DFT (r2SCAN) run on KSr3Ta4O12 (Im-3) finished: energy width ΔE of the transparent range above the lowest plasmon resonance = 3.05 eV, energy width of the hyperbolic regime = 0.00 eV, CIELAB chroma C*_ab = 93, L* value = 59, red–green coordinate a* = 54, colour coordinate b* = 75
r²SCAN+rVV10 run on NaTlCl2 (R-3m) finished: K_0 = 26 GPa
DFT (r2SCAN) run on Ni8AlGe3 (Pm) finished: formation enthalpy = -0.3 eV/atom
DFT (r2SCAN) run on Co5Pt (R-3m), (0001) surface plane finished: electron work function = 5.0 eV
r²SCAN+rVV10 run on Sn5P12S5 (P2_1), (10-2) surface plane finished: E_surf = 0.4 J/m^2
DFT (r2SCAN) run on α-Al2O3 (R-3c) finished: K_0 = 256 GPa [lab value: bulk modulus = 253 GPa (corundum, isothermal, ruby, powder XRD)]
DFT (r2SCAN) run on AgScGeSe3 (R3m), (0001) surface plane finished: E_surf = 0.3 J/m^2
DFT (r2SCAN) run on ReRu2Al3Ge2 (P4mm), (001) surface plane finished: E_surf = 1.8 J/m^2
DFT (r2SCAN) run on V3P5 (Cm) finished: magnetic moment = 0.0 μ_B/atom
hybrid DFT (HSE06) run on BaMgSn2O6 (C2/m) finished: calculated direct band gap = 4.75 eV
DFT (r2SCAN) run on palmierite-type Ba3(PO4)2, temperature: 300 finished: LTC in the direction of easiest heat flow at 300 K from the phonon Boltzmann equation at the r2SCAN level = 2.15 W/m·K, isotopically pure average lattice thermal conductivity at 300 K (r2SCAN, BTE) = 1.87 W/m·K, Γ_4ph/Γ_total of heat-carrying phonons at 300 K (r2SCAN, BTE) = 20.0 %, mean free path above which phonons carry half of the heat at 300 K (Boltzmann transport, r²SCAN) = 13.1 nm, lattice contribution to the thermal conductivity along a at 300 K (Boltzmann transport, r2SCAN functional) = 1.72 W/m·K, b-axis lattice thermal conductivity at 300 K from the Boltzmann transport equation with r2SCAN = 1.72 W/m·K
PBEsol, with HSE06's band energies run on Li2PrGaS4 (I-42m), carriers: electrons finished: electron mobility along the highest-mobility axis (full matrix elements) = 10 cm² V⁻¹ s⁻¹, basal-plane electron mobility (tetragonal, trigonal or hexagonal crystal) = 10 cm² V⁻¹ s⁻¹, electron mobility μ_n parallel to c (tetragonal, trigonal or hexagonal symmetry) = 8 cm² V⁻¹ s⁻¹, weighted electron mobility μ(m*_DOS/m_e)^(3/2) = 42 cm² V⁻¹ s⁻¹, electron transport lifetime τ_tr = 5 fs, magnitude of the Seebeck coefficient at an electron concentration of 10¹⁸ cm⁻³ in that model = 580 uV/K
DFT (r2SCAN) run on Sr4Be2GeSi3O14 (Cm) finished: formation enthalpy = -3.1 eV/atom
r²SCAN, quasi-harmonic to first order run on ordered Hf0.5Zr0.5Cu (P4mm) finished: r²SCAN orientation-averaged coefficient of linear thermal expansion at 300 K = 9.9 ×10⁻⁶ K⁻¹, mean linear CTE (300–1000 K, r2SCAN) = 10.3 ×10⁻⁶ K⁻¹, mode-averaged Grüneisen parameter at 300 K calculated with the r²SCAN functional = 1.58, r2SCAN thermal pressure coefficient at 300 K = 3.75 MPa/K
the bands' velocities (r²SCAN, with PBEsol's spin-orbit correction) run on Pt2Ag5H4 (Cmmm), spin-orbit: if heavy finished: r2SCAN plasma energy including any spin-orbit correction = 5.64 eV
phonons at Γ and the response to a field (r²SCAN+rVV10) run on Ba2CdAsP (Cmc21) finished: low-frequency dielectric constant used as input to AMSET = 17.0, effective POP energy = 24 meV